{"compound": "amorphous Si3N4 surface bearing 4.3 F nm⁻² and 4.3 NH nm⁻²", "system": "C atom (bonded to H and 2 C; one of 5 alike) of intact adsorbed aniline, coverage = 0.86/nm2", "method": "PBEsol ΔSCF on r2SCAN+rVV10 geometries", "remark": "its lab check passed, but had no case like this; one small patch, and a learned potential made the glass; the surface is metastable, as it has a lower form", "EB(C 1s) (adsorbate-free surface E_vac = 0, calibrated to one experimental line) [eV]": 289.98}
{"compound": "NO on MeCp-covered Ru(0001) (MeCp coverage 1.9 nm⁻²)", "system": "slab cell with a surface area of 1.59 nm²", "method": "RPBE//rev-vdW-DF2", "remark": "the same calculation in rev-vdW-DF2 missed its lab check on clean surfaces; the clean surface's cell may differ in width", "change in adsorption energy relative to the clean surface (positive = weaker binding) [eV]": -0.05}
{"compound": "single Sb adatom at an A step (with a square microfacet) of Pd(111)", "method": "PBEsol", "remark": "the same calculation in r2SCAN+rVV10 missed its lab check on barriers", "diffusion barrier for hops on the terrace above the step [eV]": 0.116, "hopping activation energy along the base of the step [eV]": 0.542, "step-down diffusion barrier via the hopping mechanism, relative to the upper-edge site [eV]": 0.865, "Ehrlich–Schwoebel barrier for hopping (step-descent saddle energy minus terrace saddle energy) [eV]": 0.849, "energy barrier for an adatom at the upper step edge to descend by exchange with a step-edge atom [eV]": 0.173, "ΔEES for the exchange mechanism, ETS(descent) − ETS(terrace) [eV]": 0.158}
{"compound": "c-BN", "system": "Si_i, most stable configuration on the diffusion path", "method": "HSE06", "remark": "not checked against measurements", "P_min (q = 0), lowest principal value of the elastic dipole tensor Pij (P > 0 for expansion) [eV]": 26.3, "intermediate eigenvalue of the elastic dipole tensor in charge state 0 (positive for lattice expansion) [eV]": 39.7, "elastic dipole tensor, max. principal value (q = 0, > 0 for expansion) [eV]": 67.7}
{"compound": "wurtzite ZnO", "space_group": "P63mc", "system": "Mg on Zn's site next to Sn on Zn's site, charge +1, spin 1/2, about Cs symmetry, nucleus: Sn with 4 O at 2.02 to 2.03 Å, part of the defect and with the most spin", "method": "HSE06", "remark": "probably depends on the cell's size", "atomic spin population (Voronoi partitioning) [electrons]": 0.188, "s-orbital spin population in the atom's PAW sphere [electrons]": 0.196, "local p-channel spin population (PAW-sphere projection) [electrons]": -0.012, "d contribution to the site's PAW-sphere spin magnetisation [electrons]": -0.002, "Nf↑ − Nf↓ in the atom's PAW sphere [electrons]": 0.024}
{"compound": "N vacancy with added F near the Al2O3/GaN(0001) interface", "system": "0.9 Å into the GaN from its (000-1) nitrogen-face interface with Al2O3 (interface 2)", "method": "HISS", "remark": "one site in one model; a lower state of another sort isn't counted; not checked against measurements", "binding energy with respect to free atomic fluorine (positive if favorable) for a Fermi level at the GaN valence band edge [eV]": 5.32}
{"compound": "amorphous ternary oxide containing indium and gallium in a mole ratio of 3 to 1", "system": "O atom (neighbours In at 2.14 Å (which has 5 O), In at 2.19 Å (6 O), In at 2.28 Å (6 O)), non-defective cell, melt-quench realization 6, spectrum broadened by 1 eV, photon energies calibrated using the experimental ZnO peak", "method": "r2SCAN with a full core hole", "remark": "such values missed their lab check; a learned potential made the glass", "O K-edge absorption onset at a cross section of 0.25 Mb [eV]": 531.09, "O K-edge XAS intensity-weighted average energy (IWAE, 528–548 eV) [eV]": 537.56, "photon energy of the 1st of 2 absorption maxima at the oxygen K edge [eV]": 533.6, "absorption peak position E_peak at the O K edge (peak 2 of 2) [eV]": 537.5}
{"compound": "HfSiO4", "space_group": "I41/amd", "system": "Al on Si's site next to F on O's site, charge +1, spin 1/2, about C1 symmetry, nucleus: O with 1 Si at 1.63 Å and 2 Hf at 2.11 to 2.31 Å, 2.76 Å from the atom with the most spin", "method": "r2SCAN on HSE06 geometries", "¹⁷O NQCC [MHz]": 2.56, "atomic spin population (Voronoi partitioning) [electrons]": 0.044}